Compound & Functional & ΔG_seg (bulk → GB) [eV] & Most negative segregation energy [eV] & Change in crystal volume due to one solute atom [Å^3] \\
\hline
tin in aluminum at 800 K & DFT (r2SCAN) & -0.697 & -0.892 & 11.1 \\